MACE-MPA-0 (machine-learned potential) predicts that B1 CsI (under biaxial strain of +3% in the (001) plane, other dimensions fixed) has a lowest zone-center optical phonon frequency (negative if imaginary) of 50.45 1/cm.

DFT (r2SCAN) predicts that Ag2Br6Sn [#225] (at the lattice parameters of K2SnBr6) has a theoretical band gap Eg of 1.4 eV.